First-principles data

Task: estimate the DFT (PBEsol) result for GeSb2Se2Te2 [R-3m] (-3% biaxial strain in the (0001) plane).
Answer: atomic volume 25.7 Å³/atom